DFT results

When Zr5NbRu6 (space group Immm) is calculated with r2SCAN meta-GGA, the R(450 nm) is 52 %, the R(550 nm) is 51 %, the R(633 nm) is 54 % and the R(650 nm) is 54 %.
When Y₆GeAs₂Se₃ (space group C2/m, monoclinic) is calculated with r2SCAN meta-GGA, the number of electrons in occupied 4d states per Y atom is 2.0, the number of electrons in occupied 4s states per Ge atom is 1.3, the occupied Ge 4s band center relative to the Fermi level is -8.49 eV, the number of electrons in occupied 4p states per Ge atom is 3.3, the occupied Ge 4p band center relative to the Fermi level is -1.99 eV and the number of electrons in occupied 4s states per As atom is 1.5.
When Y₃Mg₃CuAg₂ intermetallic (space group P6̄2m, hexagonal) is calculated with r2SCAN meta-GGA (remark: metallic, and in good metals electrons carry most of the heat), the Pugh's ratio B/G is 2.82, the longitudinal speed of sound is 4.28 km s⁻¹, the transverse speed of sound is 2.10 km s⁻¹, the mean acoustic wave velocity is 2.36 km s⁻¹, the Debye temperature θD is 248 K and the minimum lattice thermal conductivity is 0.59 W/m·K.
We ran r²SCAN+rVV10 on C₈H₆AgN₃ (space group P2₁/c, monoclinic) and found that its number of electrons in occupied 4d states per Ag atom is 9.8, its mean energy of the filled silver 4d states measured from the valence band edge is -2.46 eV, its number of electrons in occupied 2p states per C atom is 2.7, its mean energy of the filled carbon 2p states measured from the valence band edge is -5.71 eV, its number of electrons in occupied 2p states per N atom is 3.7 and its mean energy of the filled nitrogen 2p states measured from the valence band edge is -4.73 eV.
When cesium protactinium oxide (CsPaO₃) (space group Pm3̄m, cubic) is calculated with r2SCAN meta-GGA, the mean atomic volume is 17.4 Å3/atom.
When Y2Pt5B (space group Cm) is calculated with r2SCAN meta-GGA, the EFG Vzz (B) is 0.94 ×10²¹ V/m², the ηQ(B) is 0.13, the magnitude of CQ(B) is 0.918 MHz and the highest pure quadrupole resonance frequency of boron is 0.460 MHz.
When lithium yttrium zirconium telluride (Li₃Y₃ZrTe₈) (space group R3̄m, rhombohedral) is calculated with r²SCAN+rVV10, the energy above hull (E_hull) is 18 meV/atom, the cohesive energy (E_coh) is 4.35 eV atom⁻¹, the volumetric mass density is 5.24 g/cm³ and the ΔEf with SOC is -1.411 eV atom⁻¹.
We ran r²SCAN+rVV10 on potassium thallium arsenide (KTlAs₂) (space group Pm, monoclinic) and found that its mean atomic volume is 29.4 Å3/atom.